Computed values

Task: estimate the r2SCAN+rVV10 result for Pd4Cu3Sb (space group Pmma).
Answer: rigidity modulus 46 GPa and Young's modulus 126 GPa

Q: What does r2SCAN+rVV10 give for Sr3In3Al (space group C2/m)?
A: The rigidity modulus is 18 GPa and the Young's modulus is 46 GPa.

Q: What does r2SCAN meta-GGA give for ordered Ta0.75Nb0.25C (space group P-6m2)?
A: The rigidity modulus is 225 GPa and the Young's modulus is 550 GPa.

Q: What does r2SCAN meta-GGA give for Hf4Ni4Si7 (space group I4/mmm)?
A: The rigidity modulus is 111 GPa and the Young's modulus is 277 GPa.

Q: What does r2SCAN meta-GGA give for LaZnSn (space group P6_3/mmc)?
A: The rigidity modulus is 45 GPa and the Young's modulus is 109 GPa.

Task: estimate the r2SCAN+rVV10 result for AgZn2O(BO3) (space group P1).
Answer: rigidity modulus 24 GPa and Young's modulus 65 GPa

Task: estimate the r2SCAN+rVV10 result for Cd2Ge2AsP3 (space group C2).
Answer: rigidity modulus 37 GPa and Young's modulus 94 GPa

Task: estimate the r2SCAN+rVV10 result for Ba2ZnS3 (space group Pnma).
Answer: rigidity modulus 28 GPa and Young's modulus 72 GPa

Task: estimate the r2SCAN meta-GGA result for Sc5Rh4Ag (space group P4/mmm).
Answer: rigidity modulus 55 GPa and Young's modulus 145 GPa

Q: What does r2SCAN meta-GGA give for CoNi3Si4 (space group P21/m)?
A: The rigidity modulus is 90 GPa and the Young's modulus is 234 GPa.

Task: estimate the r2SCAN+rVV10 result for BaCuSF (space group P4/nmm).
Answer: rigidity modulus 32 GPa and Young's modulus 84 GPa

Q: What does r2SCAN+rVV10 give for ZnBe2S3 (space group Cc)?
A: The rigidity modulus is 55 GPa and the Young's modulus is 139 GPa.

Q: What does r2SCAN+rVV10 give for K2Pb2Ge2O7 (space group P-3)?
A: The rigidity modulus is 26 GPa and the Young's modulus is 66 GPa.

Task: estimate the r2SCAN meta-GGA result for Lu3PbC2 (space group P63/mmc).
Answer: rigidity modulus 54 GPa and Young's modulus 135 GPa

Q: What does r2SCAN+rVV10 give for Sc6WO12 (space group R-3)?
A: The rigidity modulus is 84 GPa and the Young's modulus is 220 GPa.

Q: What does r2SCAN+rVV10 give for BiCdS2Br (space group C2/m)?
A: The rigidity modulus is 23 GPa and the Young's modulus is 59 GPa.

Task: estimate the r2SCAN meta-GGA result for Mn16Rh15HgSi16 (space group Cm).
Answer: rigidity modulus 73 GPa and Young's modulus 188 GPa

Task: estimate the DFT (PBEsol) result for BaMg12 (space group I4/mmm).
Answer: rigidity modulus 23 GPa and Young's modulus 57 GPa

Task: estimate the r2SCAN meta-GGA result for Nd2AlGe6 (space group C2/m).
Answer: rigidity modulus 46 GPa and Young's modulus 115 GPa

Q: What does r2SCAN meta-GGA give for Mg16Co15PdGe16 (space group I-42m)?
A: The rigidity modulus is 46 GPa and the Young's modulus is 116 GPa.

Q: What does r2SCAN+rVV10 give for ordered In0.875Al0.125Bi (space group F-43m)?
A: The rigidity modulus is 17 GPa and the Young's modulus is 46 GPa.

Task: estimate the r2SCAN+rVV10 result for Tl4ZrS4 (space group P-1).
Answer: rigidity modulus 16 GPa and Young's modulus 41 GPa

Task: estimate the r2SCAN+rVV10 result for In2SiS3 (space group P-1).
Answer: rigidity modulus 9 GPa and Young's modulus 23 GPa

Task: estimate the r2SCAN+rVV10 result for Li3Ag3Sn (space group P6_3/m).
Answer: rigidity modulus 21 GPa and Young's modulus 55 GPa